Calculated properties

## Fe3Pd4Au [Pmma], Mössbauer hyperfine parameters of 197Au
r2SCAN meta-GGA results
quadrupole splitting (Au): -0.58 mm/s
field gradient Vzz (Au): -5.47 ×10²¹ V/m²
field gradient's asymmetry (Au): 0.00

## Ca4BiSbS [I4mm], electrons in the conduction band
HSE06 with spin–orbit coupling results
Seebeck coefficient at 600 K (doping 1e+18 per cm³): -507 μV/K
Seebeck coefficient at 600 K (doping 1e+19 per cm³): -315 μV/K
Seebeck coefficient at 600 K (doping 1e+20 per cm³): -160 μV/K
Seebeck coefficient at 600 K (doping 1e+21 per cm³): -74 μV/K

## AgBi4F13 [I-4], O substitutional on F, site 2c at 0 0.5 0.25, in the growth that favours it most
r2SCAN with HSE06 band edges results
remark: further charges may be stable
formation energy with Fermi level in mid gap: 0.22 eV

## Na2Au2Zn [Immm], Mössbauer hyperfine parameters of 197Au
r2SCAN meta-GGA results
quadrupole splitting (Au): -3.89 mm/s
field gradient Vzz (Au): -34.1 ×10²¹ V/m²
field gradient's asymmetry (Au): 0.68